Calculated properties

| crystal | symmetry | case | theory | remark | result |
|---|---|---|---|---|---|
| Ba5 In2 Sn1 | Fmmm | As atom occupying a Sn lattice site (As_Sn), 1 in 4 | BEEF-vdW | - | N(E) within ~0.4 eV of EF 1.093 states/eV per atom |
| Ca1 Mn1 Sb2 | P4/nmm | neutral Mn-on-Sb antisite defect (Mn_Sb) (4-fold site), 32-atom cell | PBEsol | not the ground state; doubtful: it relaxed to a cell whose proportions differ from the given one's by over 8% | N(E) within ~0.4 eV of EF 0.652 states/eV per atom; spin polarisation near the Fermi level -4.36 %; M_tot per cell 29.18 μ_B; max. atomic spin moment ms 3.696 μ_B |